Na4ZnHg3As4 [I-42m] | r²SCAN | energy of mixing from NaZnAs and NaHgAs in the P4/nmm structure 11.86 meV/atom